Calculated properties

Task: estimate the r2SCAN molecular dynamics result for the recoil ejection of O from the surface of initially bare cubic TaN(100), then modified (added O: 10.4 per nm²) (primary knock-on atom O in the topmost position, 2 O–Ta bonds to the slab, directed along the normal toward vacuum, 0.77 nm² cell, 0 K) (remark: not checked against measurements).
Answer: minimum recoil kinetic energy needed to escape the surface 9.36 eV and threshold recoil energy / frozen-atom removal energy 1.07

Q: What does r2SCAN-D4/SMD//B3LYP-D4 with no outer waters give for the exchange reaction H₃PO₄ + [Sb(OH)₆]⁻ ⇌ H₂O + [Sb(H₂PO₄)(OH)₅]⁻ in aq. solution (ligand, in any protonation state: phosphate) (remark: not checked against measurements, and ωB97M-V/SMD's mean absolute error on binding constants is 9.3 log units)?
A: The log K value for the reaction at 25 °C is 8.1.

Task: estimate the r2SCAN molecular dynamics result for the recoil ejection of H2O from the surface of fluorinated monoclinic HfO2(001), with 7.6 bridging F per nm², then modified (added HF: 5.7 per nm²) (kick along the outward normal to the group H2O as a whole, which has 1 O-Hf bond to the surface and whose O lies 0.31 Å below the highest atom, 1.06 nm² cell at 0 K) (remark: not checked against measurements).
Answer: estimated residual outward kinetic energy of H₂O after escape, for a recoil energy of 1.658 eV 0.14 eV and estimated residual outward kinetic energy of H₂O after escape, for a recoil energy of 2.764 eV 1.21 eV

Q: What does r2SCAN+rVV10 give for RP-phase Sr₄Ti₃O₁₀ co-doped with 2 La at the Sr site and 2 Sc at the Ti site per 2 f.u. (most stable configuration found, fully relaxed cell, P1 symmetry) (remark: not checked against measurements; the Ruddlesden-Popper cell can't hold tilts that may lower it)?
A: The effective coordination number of La is 8.7, the maximum atomic displacement of La relative to its ideal position is 0.04 angstrom, the mean scandium–ligand distance is 2.068 angstrom, the minimum first-shell bond length R_min of Sc is 2.039 angstrom, the effective coordination number of Sc is 6 and the maximum atomic displacement of Sc relative to its ideal position is 0.10 angstrom.

Task: estimate the ωB97M-V/C-PCM//B3LYP-D4 result for HF-induced splitting of Zr(OH)₃-OZr(OH)₃ (ZrO₂ model cluster) at its Zr–O bond under aqueous conditions (pathway with the entering group first bound to the metal, at 1 M etchant with 6 more explicit waters) (remark: this method missed its lab check; includes the metal's uptake of water; the metal may hold too few waters; forms with a further bridge, which can be much lower, were left out).
Answer: IM3 free energy (ΔG) measured from the separate reactants at 25 °C with a new group other than water attached to the metal before bond cleavage -132.6 kJ/mol and Gibbs free energy change from the separated reactants to the product complex at 25 °C -169.0 kJ/mol

Q: What does HSE06 on r2SCAN geometries give for a Ga atom (bonded to 4 O; 3.38 Å from the defect) at an O vacancy (charge 0; the missing O was bonded to 2 In and 1 Zn; nearest metals In at 2.0 Å, Zn at 2.3 Å, In at 2.6 Å, Zn at 2.6 Å and In at 3.0 Å) in non-crystalline In–Ga–Zn oxide with [In]:[Ga]:[Zn] = 2:1:3 (remark: such values missed their lab check; a learned potential made the glass; it may ionize in a larger cell)?
A: The ⁷¹Ga NMR quadrupolar coupling parameter C_Q is 19.5 MHz.

Task: estimate the rev-vdW-DF2 result for SiH₂CH₃ adsorbed on Si-terminated tetragonal MoSi₂(112) precovered with 1.8 C₆H₆ per nm² (slab cell with a surface area of 1.65 nm²) (remark: this method missed its lab check on clean surfaces; the clean surface's cell may differ in width).
Answer: adsorption energy relative to that on the clean surface (positive = destabilized) 0.17 eV

Task: estimate the DD-r2SCAN result for Zn on Si's site next to Zn on Si's site in diamond cubic Si (Fd-3m) (net spin 2 μB at charge 0 and 1 μB at charge -1) (remark: the spin is unsure; from an extrapolated curve; such barriers missed their lab check, and real ones can be far lower).
Answer: classical thermal barrier for hole capture from the 1D configuration-coordinate model, starting charge state -1 0.36 eV

Q: What does DFT (r2SCAN) give for hydrogen interstitial near the interface between orthorhombic Hf₀.₅Zr₀.₅O₂(100) and amorphous Al₂O₃ (3.5 Å from interface 1 in a-Al₂O₃, bonded to 1 O for q = +1 and to 2 Al for q = -1) (remark: one site in one model; one charge is only metastable; its depth differs with its charge; the same calculation in HSE06 missed its lab check)?
A: The thermodynamic transition level (+1/0) with respect to the valence band maximum of orthorhombic Hf₀.₅Zr₀.₅O₂ is 4.79 eV.

Task: estimate the DFT (r2SCAN) result for a Zn atom (bonded to 4 O; 3.22 Å from the defect) at an O vacancy holding one H (charge +1; as H on metal; the missing O was bonded to 1 Ga and 2 Zn; nearest metals Zn at 1.7 Å, Zn at 1.9 Å, Ga at 2.4 Å, Zn at 2.8 Å and Zn at 2.8 Å) in amorphous gallium-zinc oxide (1:5 Ga:Zn) (remark: such values missed their lab check; a learned potential made the glass).
Answer: C_Q (e²qQ/h) of ⁶⁷Zn -7.8 MHz and quadrupole asymmetry parameter η 0.57

Task: estimate the r2SCAN ΔSCF on r2SCAN+rVV10 geometries result for an Al atom (bonded to 3 O and Al of the surface) of the adsorbed product of the step O-H* + (O)2AlEt* → (O)3Al* + C2H6 (earlier: AlEt3 monomer binds at O-H and loses Et as C2H6, then the grafted group loses Et as C2H6 to another O-H) on hydroxylated (0001) surface of α-Al₂O₃ with a bridging OH density of 15.3 nm⁻² (adsorbed at a surface density of 0.73 × 10¹⁴ per cm²) (remark: its lab check passed, but had no case like this; the product may have lower forms).
Answer: EB(Al 2p3/2) − EB(substrate Al 2p3/2) -0.09 eV, initial-state contribution to the Al 2p3/2 core-level shift relative to the substrate peak -0.35 eV and final-state term of ΔEB(Al 2p3/2) relative to the substrate peak 0.26 eV

Q: What does r2SCAN on r2SCAN+rVV10 geometries give for an O atom (in C3H7O2V; bonded to V) of the adsorbed product of the step O-VO(OiPr)2* + H → O-VO(OiPr)* + iPrOH (earlier: VO(OiPr)3 binds at O-H and loses OiPr as iPrOH) on OH-terminated α-cristobalite SiO₂(101) bearing 4.9 single Si–OH groups per square nanometer (adsorbed at a surface density of 0.61 × 10¹⁴ per cm²) (remark: the product may have lower forms)?
A: The initial-state Bader charge of O (no core hole) is -0.82 e, the final-state Bader charge of O, including the core-hole charge is -0.49 e, the local spin magnetic moment on O in the ground state is -0.11 Bohr magnetons, the spin moment on the oxygen atom in the core-hole final state is -0.03 Bohr magnetons and the ΔN_Bader of the adsorbate (core-hole state minus ground state, overestimates charge transfer) is 0.30.

Q: What does rev-vdW-DF2 give for the band of the wag of NH2 bonded to Hf and Si (one mode per cell) at the reacting site after the step N-Hf(NH2)(NEtMe)2* + NH3 → N-Hf(NH2)2(NEtMe)* + HNEtMe (earlier: Hf(NEtMe)4 binds at N-H and loses NEtMe as HNEtMe, then NH3 replaces the grafted group's NEtMe with NH2, releasing HNEtMe) on β-Si3N4(0001) with 6.0 NH2 and 6.0 NH per nm² (1.5 nm² cell) (remark: not checked against measurements; the product may have lower forms)?
A: The integrated IR absorption intensity per cell, polarised along the surface normal is 43 km/mol.

Q: What does rev-vdW-DF2 give for one Mo atom filling a single Ni vacancy 1.4 Å beneath the Al-terminated (100) facet of NiAl (remark: this method missed its lab check on pure metals)?
A: The segregation energy relative to the equivalent site 4.3 Å below the surface (negative if this site is favored) is -0.74 eV.

Q: What does hybrid DFT (HSE06) give for a W–La defect pair (W_Hf–La_Zr) in ordered Hf₀.₅Zr₀.₅O₂ (Pc) (polar orthorhombic phase, Hf and Zr in alternate (001) planes, charge -3, spin 1, about C1 symmetry, nucleus: O with 1 Hf at 2.02 Å, 1 W at 2.10 Å and 1 La at 2.40 Å, 2.1 Å from the atom with the most spin)?
A: The Fermi contact hyperfine coupling a_iso of ¹⁷O is -0.58 MHz, the anisotropic ¹⁷O hyperfine coupling constant b (A∥ = a + 2b) is 2.39 MHz, the site spin magnetisation (Voronoi-cell integration) is 0.085 electrons and the site-projected net spin of p character (PAW sphere) is 0.025 electrons.

Task: estimate the hybrid DFT (HSE06) result for Se on N's site in wurtzite AlN (P63mc) (net spin 0 μB at charge +1 and 1 μB at charge 0) (remark: such values missed their lab check).
Answer: reorganization energy in charge state +1, from the optimized geometry of charge state 0 1.36 eV, electron–phonon coupling strength (Huang–Rhys factor) in charge state +1, from the geometry of charge state 0 26, effective harmonic phonon energy of the q = +1 potential energy curve in the +1/0 configuration coordinate diagram 48 meV, effective harmonic phonon energy of the q = 0 potential energy curve in the +1/0 configuration coordinate diagram 49 meV and PL FWHM (0 K, hole capture, initial charge 0) 0.66 eV

Task: estimate the PBEsol ΔSCF on r2SCAN+rVV10 geometries result for an O atom (bonded to C and Hf; accepting an H bond from N; one of 4 alike) of intact adsorbed Hf(OMe)4 on amorphous Si2N2O with 1.7 NH2, 3.4 OH and 3.4 NH per nm² (coverage 0.85 per nm²) (remark: its lab check passed, but had no case like this; one small patch, and a learned potential made the glass; the surface is metastable, as it has a lower form).
Answer: binding energy Eb of the oxygen 1s level with respect to the vacuum level of the surface without adsorbates (calibrated to one measured line) 536.34 eV and EB(O 1s) − EB(substrate O 1s) -0.01 eV

Task: estimate the r2SCAN-D4//rev-vdW-DF2 result for solid La(C5HMe4)3 (C5HMe4 has SMILES Cc1c(C)c(C)[cH-]c1C) (molecular solid, R3̄, 2 f.u. per primitive cell, assumed isostructural with the cerium analogue) (remark: the same calculation in rev-vdW-DF2 missed its lab check on differences between like compounds; melting and decomposition are ignored; this method overstates metal-organics' vapor pressures, on average over tenfold).
Answer: log₁₀(P_sat/Pa) at 25 °C -5.5, log₁₀(P_sat/Pa) at 200 °C 2.9, log₁₀(P_sat/Pa) at 250 °C 4.2, log₁₀(P_sat/Pa) at 300 °C 5.3 and sublimation temperature T_sub at a vapour pressure of 1 mmHg 449 K

Task: estimate the r2SCAN ΔSCF on r2SCAN+rVV10 geometries result for a Hf atom (in C6H17HfN2O; bonded to O and 2 N, and to 3 O of the surface) of the adsorbed product of the step O-Hf(NEtMe)3* + H2O → O-Hf(NEtMe)2(OH)* + HNEtMe (earlier: Hf(NEtMe)4 binds at O-H and loses NEtMe as HNEtMe) on amorphous InGaZnO₄ surface at a coverage of 6.9 OH per nm² (adsorbed at a surface density of 0.86 × 10¹⁴ per cm²) (remark: not checked against measurements; one small patch, and a learned potential made the glass; the surface is metastable, as it has a lower form; the product may have lower forms; less sure for a transition metal in a compound).
Answer: ΔEB(Hf 4f7/2) relative to Hf with 4 N nearest neighbors in gas-phase Hf(NEtMe)4 0.29 eV, ΔBE_initial(Hf 4f7/2) vs. Hf bonded to 4 N in gaseous Hf(NEtMe)4 0.84 eV and final-state (screening) contribution to the Hf 4f7/2 core-level shift relative to Hf bonded to 4 N in gaseous Hf(NEtMe)4 -0.55 eV

Q: What does DFT (r2SCAN) give for dissolved K in cubic zirconium nitride (ZrN) (Fm3̄m) (chemical-potential range limited by precipitation of the pure elements or by vacancies forming spontaneously, without other compounds as competing phases) (remark: this method missed its lab check)?
A: The equilibrium Ea for Zr-vacancy-assisted diffusion from the ground-state site, Zr-rich is 6.32 eV and the N-rich equilibrium activation enthalpy of diffusion via V_Zr, with its most stable site as the zero of energy is 4.11 eV.

Task: estimate the r2SCAN+rVV10 result for Ca substituting for Hf (Ca_Hf) in 1T-hafnium disulfide (P3̄m1).
Answer: Q_Bader(Ca), q = -2 1.44 e

Q: What does RPBE ΔSCF on r2SCAN+rVV10 geometries give for a C atom (bonded to 3 H and C; one of 6 alike) of intact adsorbed SiH2(NHtBu)2 on bare Pnma-NiSi(010) (shortest cell edge along b) (adsorbed at a surface density of 0.44 × 10¹⁴ per cm²) (remark: its lab check passed, but had no case like this; the thin slab distorts; the surface is metastable, as it has a lower form; the hole is probably overscreened in this small cell)?
A: The C 1s core-level binding energy (CLBE, Fermi-level reference, aligned to one measured peak) is 285.60 eV.

Task: estimate the rev-vdW-DF2 result for the reaction HCHO* → HCO* + H* on Ir(100) (remark: this method missed its lab check).
Answer: ETS − EIS, with the adsorbed reactant as initial state 0.00 eV and ETS − E(gas-phase reactant) -1.48 eV

Task: estimate the DFT (r2SCAN) result for I trapped at a vacancy of Ti in TiSi2 (Fddd) (I next to 4 Ti and 10 Si, one Si atom moved from its own site to a site of Ti) (remark: rough, from a coarse k-mesh).
Answer: V_rel 15.4 Å3